Calculations on the reaction HCOOH* → HCO* + OH* on Ru(10-15) precovered with 1.2 dmbd per nm² (1.69 nm² cell, dmbd: 2,3-dimethylbutadiene) with RPBE//rev-vdW-DF2 (remark: an adsorbed state may be short-lived) yield a reaction barrier measured from the adsorbed reactant of 0.40 eV.

Calculations on the reaction Ir(C2H4)2(acac)* → Ir(C2H4)2* + acac* on Ir(111) precovered with 15.5 Zn per nm² (1.61 nm² cell, acac: acetylacetonate) with rev-vdW-DF2 (remark: this method missed its lab check on clean surfaces' barriers; the barrier may be far too high, as the path may not begin at the reactant's lowest pose; the saddle is mainly another motion than the bond's breaking) yield a reaction barrier measured from the adsorbed reactant of 0.64 eV and an energy of the activated complex relative to the reactant in the gas phase of -0.19 eV.

Calculations on the reaction CO* → C* + O* on Al-terminated RuAl(100) precovered with 11.2 CO per nm² (1.07 nm² cell) with r²SCAN+rVV10//rev-vdW-DF2 (remark: the same calculation in rev-vdW-DF2 missed its lab check on clean surfaces' barriers; the surface itself rearranges) yield a reaction barrier measured from the adsorbed reactant of 1.90 eV and an energy of the activated complex relative to the reactant in the gas phase of 1.82 eV.

Calculations on NH$_3$* → NH$_2$* + H* on Cp-precovered Mo(321) (2.4 Cp/nm²) (periodic surface cell of 1.67 square nanometres) with rev-vdW-DF2 (remark: this method missed its lab check on clean surfaces' barriers; the layer has a lower arrangement that the search missed) yield a reaction barrier measured from the adsorbed reactant of 0.68 eV.

Calculations on the elementary step cyclo[CH(O)CH$_2$CH$_2$CHCHCH$_2$CH$_2$CH]* → 1,5-COD* + O* over Rh(100) (cod: 1,5-cyclooctadiene) with optB88-vdW//rev-vdW-DF2 (remark: the same calculation in rev-vdW-DF2 missed its lab check) yield a reaction barrier measured from the adsorbed reactant of 0.77 eV.